{"formula": "tetragonal CuPt2Y", "sg": "No. 139", "case": "(100) face, 10.2 Å thin film", "xc": "HSE06 hybrid DFT", "work function φ [eV]": 3.64}
{"formula": "Ag2HgSiS3Te", "sg": "Cm", "case": "(010) surface, 11.9 Å film", "xc": "HSE06 hybrid DFT", "VBM depth below vacuum [eV]": 6.26}
{"formula": "rhombohedral Ti3Si4C7", "sg": "No. 160", "xc": "DFT (PBEsol)", "remark": "doubtful", "static dielectric constant κ": 19.3}
{"formula": "cubic ZnRhRuTi", "sg": "No. 216", "case": "(110) face, 4.3 Å thin film", "xc": "r2SCAN meta-GGA", "computed energy gap [eV]": 0.00}
{"formula": "orthorhombic USeTe", "sg": "No. 62", "case": "neutral point defect V_{U}, simulation box of 24 atoms", "xc": "HSE06 hybrid DFT", "density of states within about 0.4 eV of the Fermi energy [states/eV per atom]": 0.314, "spin polarization near the Fermi level [%]": 5.67, "net spin magnetic moment per cell [μ_B]": 12.45, "largest atomic spin magnetic moment [μ_B]": 1.915}
{"formula": "La2Pd6Sn", "sg": "P-3m1", "case": "(10-11) surface, 3.9 Å film", "xc": "HSE06 hybrid DFT", "remark": "doubtful: it includes the strain energy of another functional's geometry", "surface formation energy [J m⁻²]": 1.05}
{"formula": "Al7P3AsSb3", "sg": "R3m", "case": "Si substituting for P (site 2 of 3), 1 in 9", "xc": "PET-OMat-S (machine-learned potential)", "substitution energy [eV]": 1.61}
{"formula": "2H-WTe2", "sg": "No. 194", "case": "point defect Sn_{Te}, substituted fraction x = 1/16", "xc": "PET-OMat-S (machine-learned potential)", "remark": "doubtful: it includes the strain energy of another functional's geometry", "substitution energy [eV]": 1.95}
{"formula": "orthorhombic Zn7NiCa2", "sg": "No. 21", "case": "point defect Au_{Zn} (site 2 of 5), substituted fraction x = 1/21", "xc": "HSE06 hybrid DFT", "remark": "doubtful", "density of states within about 0.4 eV of the Fermi energy [states/eV per atom]": 0.356}
{"formula": "ScRhAu2", "sg": "P4/mmm", "case": "neutral Sc vacancy, 32-atom cell, from the pure elements", "xc": "PET-OMat-S (machine-learned potential)", "formation energy E_f [eV]": 3.59}
{"formula": "orthorhombic NbTa6N7", "sg": "No. 38", "case": "neutral point defect V_{N} (site 4 of 4), 28-atom supercell, referenced to the pure elements", "xc": "DFT (PBEsol)", "formation energy E_f [eV]": 4.98}
{"formula": "cubic Zn2AuZr", "sg": "No. 225", "case": "(110) face, 6.7 Å thin film", "xc": "DFT (PBEsol)", "work function φ [eV]": 4.29}